Formula  Case  Functional  Remark  Desorption energy of the volatile etch product [eV]
a-HfF4  reaction Hf(hfac)* + 3 F* → Hf vacancy + HfF3(hfac)(g) at a top Hf atom (originally bonded to 6 F), 1.39 nm² cell  rev-vdW-DF2//r²SCAN+rVV10  not checked against measurements; one site of one small amorphous model  2.68
fluorinated α-Al2O3(0001), with 10.2 F per nm²  reaction Al(CO)* + 3 F* → Al vacancy + AlF3(CO)(g) at a top Al atom (originally bonded to 3 F and 3 O), in a rebuilt form of the surface, 1.37 nm² cell  RPBE//r²SCAN+rVV10  not checked against measurements; the starting site has a lower form; the surface has many rebuilt forms, and lower ones may exist  2.74